r2SCAN+rVV10 predicts that BaH2Cl4 in Fddd has an electron density-of-states effective mass of 1.3 m₀, an electron effective density of states (Nc) at 300 K of 3.7e+19 cm⁻³, an energy offset of the second conduction band from the first of 0.00 eV, a hole mass of 3.4 m₀, a DOS effective mass m*_DOS (holes) of 4.1 m₀ and an effective DOS N_v (T = 300 K) of 2e+20 cm⁻³.
r2SCAN meta-GGA gives AgCuScF6 in C2/c an electron density-of-states effective mass of 27 m₀, an electron effective density of states (Nc) at 300 K of 3.5e+21 cm⁻³, an energy difference from the first conduction band to the next with the same spin of 2.15 eV, a hole mass of 16 m₀, a DOS effective mass m*_DOS (holes) of 14 m₀ and an effective DOS N_v (T = 300 K) of 1.2e+21 cm⁻³.